DFT results

crystal & symmetry & functional & heat of formation [eV per atom] \\
\hline
trigonal barium bismuth magnesium oxide Ba$_{3}$Bi$_{2}$MgO$_{9}$ & P-3m1, trigonal & r²SCAN & -2.18 \\
Ag(BF4)F & P4/n & r²SCAN & -2.33 \\